DFT-PBEsol run on Y2IrSi in Amm2 finished: bulk elastic modulus = 102 GPa
DFT-PBEsol run on Pt2Ta5Ti in P-4m2 finished: electronic DOS in a window of about ±0.2 eV centered on the Fermi energy = 0.747 states/eV per atom, Voigt–Reuss–Hill shear modulus = 112.8 GPa, Young's modulus (Voigt–Reuss–Hill average) = 291.7 GPa, elastic stiffness coefficient c11 = 461.3 GPa, elastic stiffness coefficient c12 = 125.5 GPa, elastic stiffness coefficient c13 = 123.4 GPa